We ran DFT (r2SCAN) on the (101) face of LaTiN2 (P4/nmm) and found that its surface energy is 1.30 J/m2. We ran DFT (r2SCAN) on the (11-20) face of MgGaAsPo (R3m) and found that its surface energy is 0.27 J/m2. We ran DFT (r2SCAN) on the (013) face of CrTh2N3 (Immm) and found that its surface energy is 1.54 J/m2. When the (012) surface of Li2Se2O7 (P-1) is calculated with DFT (r2SCAN), the surface energy is 0.26 J/m2.